Ir$_3$Co (11$\bar{2}$0) (space group R$\bar{3}$m), slab thickness = 8.0 Å by r²SCAN (remark: doubtful) -> E$_{vac}$ − E$_F$ 4.73 eV
ordered Hf$_{0.5}$Zr$_{0.5}$PtS$_4$ (space group P2/m) by HSE06+D3 -> computed bandgap 1.50 eV
Ti$_2$FeCoSb$_2$ (110) (space group I$\bar{4}$2d), slab thickness = 8.3 Å by r²SCAN (remark: doubtful: it includes the strain energy of another functional's geometry) -> surface formation energy 1.71 J/m²
La$_2$ScRh$_4$P$_3$ (space group P$\bar{4}$m2), As$_{P}$ defect (8-fold site), substituted fraction x = 1/12 by r2SCAN+SOC -> energy of substitution 0.07 eV
ordered Mg$_{0.5}$Zn$_{0.5}$Sc (110) (space group Fm$\bar{3}$m), slab thickness = 4.8 Å by r²SCAN -> average nearest-neighbor distance 2.822 angstrom, film thickness measured between the outermost atomic centers 3.515 angstrom, minimum nearest-neighbour distance 2.717 angstrom
Fe$_6$ZnInN$_2$ (space group Fm$\bar{3}$m), V$_{In}^{0}$ defect, 40-atom simulation cell by r²SCAN -> density of electronic states g(E) within roughly 0.4 eV on either side of the Fermi level 0.683 states/eV per atom, spin polarization near the Fermi level -66.63 %, total spin magnetic moment of the cell 55.85 μB, highest spin magnetic moment among all atomic sites 2.464 μB
B2 NiAl by GAM -> density of electronic states g(E) within roughly 0.4 eV on either side of the Fermi level 0.447 states/eV per atom
K$_2$Se$_5$ (space group C2/m) by PET-MAD-S 1.6 (machine-learned potential) -> volume 29.4 Å³/atom